DFT results

With r2SCAN meta-GGA, we obtain for monoclinic AlO₅SbSr₂ in P2₁, No. 4 a D_calc of 4.90 g/cm^3, an energy relative to competing phases of 63 meV atom⁻¹ and a cohesion energy of 5.38 eV/atom.
Calculations on orthorhombic As₂BaTi in Cmce, No. 64 with r2SCAN meta-GGA yield a D_calc of 4.62 g/cm^3, an energy relative to competing phases of 110 meV atom⁻¹, a cohesion energy of 4.21 eV/atom and a D(EF) of 0.06 per eV per atom.
Calculations on Ba3InN3 in P21/m with r2SCAN meta-GGA yield a D_calc of 5.19 g/cm^3, a cohesion energy of 3.90 eV/atom and a D(EF) of 0.186 per eV per atom.
With r2SCAN+rVV10, we obtain for triclinic BiO₂Sc in P-1, No. 2 a D_calc of 7.18 g/cm^3, an energy relative to competing phases of 89 meV atom⁻¹, a cohesion energy of 5.75 eV/atom and a D(EF) of 0.06 per eV per atom.